crystal  space group  system  method  remark  result
Fe5Si2Ge  I4/mmm, No. 139  -  WC  -  density of states within about 0.4 eV of the Fermi energy 0.660 states/eV per atom; near-EF spin polarization 28.27 %; maximum spin magnetic moment on a single atom 2.413 μB
Rh3Co4  Imm2, No. 44  -  MACE-MPA-0 (machine-learned potential)  -  volume per atom 12.6 A^3/atom
LiTaCoGa  F-43m  (110) surface, 8.3 Å film  r2SCAN meta-GGA  -  mean nearest-neighbour distance 2.447 angstrom; slab thickness between the outermost nuclei 8.870 angstrom; min. internuclear distance 2.343 angstrom
YAu2Ga2 (100) surface  P4/nmm, No. 129  4.3 Å film  MS1  doubtful: it includes the strain energy of another functional's geometry  surface formation energy 1.10 J m⁻²